First-principles data

vdW-DF2 gives the (001) LaIrGe surface [P2_13, #198] (12.9 Å slab) a calculated E_gap of 0.0 eV. Experimentally, bulk LaIrGe (tI12 (LaPtSi), I41md) has a band gap of 0 eV (a metal, no gap).